Calculated properties

Within r2SCANh, the gallium tin ruthenium oxide Ga₁₆Sn₇RuO₄₀ (space group P1, #1) (remark: the magnetic order is undecided) is found to have a max. atomic moment of 1.12 Bohr magnetons and a μ0M of 0.03 T.

the manganese tantalum selenide MnTa₃Se₆ (space group P6₃22, #182) was studied in r2SCAN+rVV10, where its max. atomic moment equals 4.18 Bohr magnetons, its μ0M equals 0.25 T, its modulus of the electron spin polarization P(EF) equals 41 % and its E(lowest non-FM order) − E(FM) equals 8 meV per magnetic atom.

Within r2SCAN+rVV10, LaO (space group Cm) (remark: the magnetic order is undecided) is found to have a max. atomic moment of 0.09 Bohr magnetons, a μ0M of 0.01 T and a modulus of the electron spin polarization P(EF) of 1 %.

Within r2SCAN+D4, V₂AsTe₃I (space group P3m1, #156) is found to have a max. atomic moment of 2.56 Bohr magnetons, a μ0M of 0.00 T and an E(lowest non-FM order) − E(FM) of -96.5 meV per magnetic atom.

Within r2SCAN meta-GGA, the Co-Pd-Pt-Cu compound CoPd₄Pt₂Cu (space group P4/mmm, #123) (remark: the magnetic order is undecided) is found to have a max. atomic moment of 2.31 Bohr magnetons, a μ0M of 0.37 T, a modulus of the electron spin polarization P(EF) of 31 % and an E(lowest non-FM order) − E(FM) of 0.0 meV per magnetic atom.

Within r2SCAN+U+rVV10, Mn₂₃O₄₂(AsO₄)₂ (space group R-3, #148) is found to have a max. atomic moment of 4.05 Bohr magnetons, a μ0M of 0.89 T and an E(lowest non-FM order) − E(FM) of 2 meV per magnetic atom.

Within r2SCAN meta-GGA, YFe3Si2 (space group P6/mmm) is found to have a max. atomic moment of 2.29 Bohr magnetons, a μ0M of 0.00 T, a modulus of the electron spin polarization P(EF) of 0.00 % and an E(lowest non-FM order) − E(FM) of -92 meV per magnetic atom.

Within r2SCAN+U+rVV10, Fe₉Si₁₂B₃O₄₀NH₈ (space group Cm, #8) (remark: the magnetic order is undecided) is found to have a max. atomic moment of 3.46 Bohr magnetons, a μ0M of 0.41 T and an E(lowest non-FM order) − E(FM) of 0.0 meV per magnetic atom.